Task: estimate the HSEsol result for Pb7Ga16CrTe16Se16 (space group C2).
Answer: volume 28.7 Å3/atom